DFT results

crystal, space group, method, ΔH_f [eV/atom]
orthorhombic Bi2ZnTiO6, "Amm2, orthorhombic", HSE06+D3, -1.82